First-principles data

Formula	System	Method	Remark	Isotropic hyperfine constant A_iso of ¹¹⁵In [MHz]	Principal value of A(¹¹⁵In) with the smallest magnitude [MHz]	¹¹⁵In A-tensor principal value (middle by absolute value) [MHz]	¹¹⁵In hyperfine coupling tensor principal component (largest in magnitude) [MHz]
low-density a-InGaZnO4 model with ρ = 5.24 g·cm⁻³	In atom (neighbours O at 2.09, 2.10 and 2.15 Å; H at 1.75 Å; nearest metal Ga at 3.05 Å; 1.75 Å from the defect) at an O vacancy holding one H (charge 0; as H on metal; the missing O was bonded to 2 In and 2 Zn; nearest metals In at 2.1 Å, Zn at 2.4 Å, In at 2.4 Å, Zn at 2.6 Å and Ga at 4.1 Å)	LAK on r2SCAN geometries	not checked against measurements; a learned potential made the glass; the isotropic part lacks core polarization; this form is never the stable one in HSE06	875	854	855	917
amorphous indium gallium zinc oxide with an atomic ratio of In:Ga:Zn = 10:1:1	In atom (neighbours O at 2.04, 2.06, 2.07 and 2.08 Å; nearest metal Ga at 2.93 Å; 2.25 Å from the defect) at an O vacancy (charge +1; the missing O was bonded to 3 In; nearest metals In at 2.0 Å, In at 2.2 Å, In at 2.3 Å, In at 3.1 Å and In at 3.6 Å)	DFT (r2SCAN)	not checked against measurements; a learned potential made the glass; it may ionize in a larger cell; this method's Ga and In couplings were 30 to 70% too small in two measured radicals; the isotropic part lacks core polarization; this form is never the stable one in HSE06	357	337	341	392
amorphous indium gallium oxide with an atomic In:Ga ratio of 1:2	In atom (neighbours O at 2.15, 2.15, 2.16, 2.20, 2.21 and 2.63 Å; nearest metal Ga at 3.13 Å; 4.08 Å from the defect) at an O vacancy holding one H (charge 0; as H on metal; the missing O was bonded to 2 In and 1 Ga; nearest metals Ga at 1.6 Å, In at 2.2 Å, In at 2.7 Å, Ga at 3.1 Å and Ga at 3.4 Å)	DFT (r2SCAN)	not checked against measurements; a learned potential made the glass; this method's Ga and In couplings were 30 to 70% too small in two measured radicals; the isotropic part lacks core polarization; this form is never the stable one in HSE06	137	134	135	143
amorphous indium zinc oxide with an atomic In:Zn ratio of 5:1	In atom (neighbours O at 2.08, 2.12, 2.19, 2.19, 2.22 and 2.29 Å; nearest metal In at 3.01 Å; 4.08 Å from the defect) at interstitial H (charge 0; as H on metal; nearest metals In at 2.0 Å, In at 2.1 Å, Zn at 3.1 Å, In at 3.2 Å and In at 3.5 Å)	HSE06 on r2SCAN geometries	a learned potential made the glass; the structure isn't a minimum in HSE06; this method's Ga and In couplings were 30 to 70% too small in two measured radicals; the isotropic part lacks core polarization; this form is never the stable one in HSE06	-66.0	-55.7	-70.5	-71.9
amorphous indium gallium zinc oxide with an atomic ratio of In:Ga:Zn = 1:2:1	In atom (neighbours O at 2.05, 2.13, 2.15, 2.17, 2.23 and 2.63 Å; nearest metal Ga at 3.12 Å; 3.2 Å from the defect) at interstitial H (charge 0; as H on metal; nearest metals Zn at 1.8 Å, Ga at 2.2 Å, In at 3.2 Å, In at 3.3 Å and Ga at 3.3 Å)	LAK on r2SCAN geometries	a learned potential made the glass; the structure isn't a minimum in HSE06; the isotropic part lacks core polarization; this form is never the stable one in HSE06	-22.5	-21.9	-22.1	-23.4
amorphous In-Ga-Zn oxide (In:Ga:Zn = 5:1:6)	In atom (neighbours O at 2.04, 2.05, 2.07 and 2.17 Å; nearest metal Zn at 2.92 Å; 2.27 Å from the defect) at an O vacancy (charge +1; the missing O was bonded to 1 In and 2 Zn; nearest metals Zn at 1.9 Å, Zn at 1.9 Å, In at 2.3 Å, Zn at 2.8 Å and Zn at 3.1 Å)	LAK on r2SCAN geometries	not checked against measurements; a learned potential made the glass; it may ionize in a larger cell; the isotropic part lacks core polarization; this form is never the stable one in HSE06	143	131	133	166
amorphous indium gallium oxide with an atomic In:Ga ratio of 1:1	In atom (neighbours O at 2.02, 2.07 and 2.16 Å; nearest metal In at 3.12 Å; 2.83 Å from the defect) with the most spin in its sphere at interstitial H (charge 0; as a hydroxyl; nearest metals Ga at 2.4 Å, Ga at 2.6 Å, In at 2.7 Å, In at 2.8 Å and Ga at 2.8 Å)	LAK on r2SCAN geometries	not checked against measurements; a learned potential made the glass; the isotropic part lacks core polarization; this form is never the stable one in HSE06	4836	4714	4719	5074
amorphous indium gallium zinc oxide with an atomic ratio of In:Ga:Zn = 3:2:1	In atom (neighbours O at 2.00, 2.12, 2.16 and 2.19 Å; nearest metal Ga at 2.83 Å; 1.94 Å from the defect) at an O vacancy (charge +1; the missing O was bonded to 3 In and 1 Ga; nearest metals Ga at 1.5 Å, In at 1.9 Å, In at 2.3 Å, In at 2.9 Å and Ga at 3.7 Å)	LAK on r2SCAN geometries	not checked against measurements; a learned potential made the glass; the isotropic part lacks core polarization; this form is never the stable one in HSE06	753	689	694	876
amorphous indium gallium oxide with an atomic In:Ga ratio of 3:1	In atom (neighbours O at 2.02, 2.03, 2.04 and 2.06 Å; nearest metal Ga at 3.42 Å; 2.32 Å from the defect) at an O vacancy (charge +1; the missing O was bonded to 2 In and 1 Ga; nearest metals Ga at 2.0 Å, In at 2.3 Å, In at 2.4 Å, Ga at 2.9 Å and In at 3.5 Å)	LAK on r2SCAN geometries	not checked against measurements; a learned potential made the glass; it may ionize in a larger cell; the isotropic part lacks core polarization; this form is never the stable one in HSE06	153	145	146	168
amorphous In-Ga-Zn oxide (In:Ga:Zn = 4:1:1)	In atom (neighbours O at 2.05, 2.14, 2.15, 2.17 and 2.19 Å; nearest metal In at 3.25 Å; 5.21 Å from the defect) at an O vacancy holding one H (charge 0; as H on metal; the missing O was bonded to 3 In and 1 Ga; nearest metals In at 2.1 Å, In at 2.4 Å, Ga at 2.6 Å, In at 3.0 Å and In at 3.0 Å)	HSE06 on r2SCAN geometries	not checked against measurements; a learned potential made the glass; this method's Ga and In couplings were 30 to 70% too small in two measured radicals; the isotropic part lacks core polarization; this form is never the stable one in HSE06	59.0	56.2	56.2	64.7
amorphous In-Ga-Zn oxide (In:Ga:Zn = 4:2:3)	In atom (neighbours O at 2.08, 2.13, 2.15, 2.24 and 2.26 Å; nearest metal Zn at 3.05 Å; 5.62 Å from the defect) at an O vacancy (charge +1; the missing O was bonded to 2 In and 2 Zn; nearest metals In at 2.0 Å, Zn at 2.2 Å, Zn at 2.6 Å, In at 3.2 Å and In at 3.5 Å)	LAK on r2SCAN geometries	not checked against measurements; a learned potential made the glass; it may ionize in a larger cell; the isotropic part lacks core polarization; this form is never the stable one in HSE06	320	307	309	343
amorphous In-Ga-Zn oxide (In:Ga:Zn = 2:1:2)	In atom (neighbours O at 2.09, 2.12, 2.20, 2.21 and 2.25 Å; nearest metal In at 3.09 Å; 2.49 Å from the defect) at an O vacancy holding two H (charge +1; as two H on metals; the missing O was bonded to 3 In and 1 Zn; nearest metals In at 2.0 Å, Zn at 2.1 Å, In at 2.3 Å, In at 2.5 Å and Zn at 3.6 Å)	DFT (r2SCAN)	a learned potential made the glass; the structure isn't a minimum in HSE06; this method's Ga and In couplings were 30 to 70% too small in two measured radicals; the isotropic part lacks core polarization; this form is never the stable one in HSE06	-50.2	-45.2	-51.8	-53.6
amorphous In-Ga-Zn oxide (In:Ga:Zn = 1:1:2)	In atom (neighbours O at 2.05, 2.13, 2.13, 2.14 and 2.21 Å; nearest metal In at 3.04 Å; 5.75 Å from the defect) at an O vacancy holding two H (charge +1; as H2; the missing O was bonded to 2 In and 2 Zn; nearest metals In at 2.1 Å, Zn at 2.3 Å, In at 2.6 Å, Zn at 3.0 Å and Ga at 3.4 Å)	DFT (r2SCAN)	not checked against measurements; a learned potential made the glass; it may ionize in a larger cell; this method's Ga and In couplings were 30 to 70% too small in two measured radicals; the isotropic part lacks core polarization; this form is never the stable one in HSE06	129	127	127	132
amorphous In-Ga-Zn oxide (In:Ga:Zn = 3:1:2)	In atom (neighbours O at 2.09, 2.12, 2.19, 2.19, 2.25 and 2.29 Å; nearest metal Ga at 2.77 Å; 2.64 Å from the defect) at interstitial H (charge 0; as H on metal; nearest metals Zn at 1.7 Å, In at 2.6 Å, In at 2.7 Å, Zn at 3.0 Å and Ga at 3.0 Å)	HSE06 on r2SCAN geometries	a learned potential made the glass; the structure isn't a minimum in HSE06; this method's Ga and In couplings were 30 to 70% too small in two measured radicals; the isotropic part lacks core polarization; this form is never the stable one in HSE06	-81.6	-79.6	-80.6	-84.7
amorphous In-Ga-Zn oxide (In:Ga:Zn = 3:1:1)	In atom (neighbours O at 2.11, 2.12, 2.15, 2.18 and 2.24 Å; nearest metal Ga at 3.00 Å; 2.11 Å from the defect) at an O vacancy (charge +1; the missing O was bonded to 3 In; nearest metals In at 2.0 Å, In at 2.1 Å, In at 2.3 Å, In at 3.3 Å and Ga at 3.6 Å)	LAK on r2SCAN geometries	not checked against measurements; a learned potential made the glass; it may ionize in a larger cell; the isotropic part lacks core polarization; this form is never the stable one in HSE06	1078	1037	1041	1157
amorphous indium zinc oxide with an atomic In:Zn ratio of 1:2	In atom (neighbours O at 2.09, 2.13, 2.16, 2.20 and 2.21 Å; nearest metal Zn at 3.14 Å; 2.42 Å from the defect) at an O vacancy (charge +1; the missing O was bonded to 3 In and 2 Zn; nearest metals Zn at 1.8 Å, In at 2.2 Å, In at 2.4 Å, Zn at 2.5 Å and In at 2.7 Å)	LAK on r2SCAN geometries	not checked against measurements; a learned potential made the glass; it may ionize in a larger cell; the isotropic part lacks core polarization; this form is never the stable one in HSE06	43.0	39.0	40.0	50.0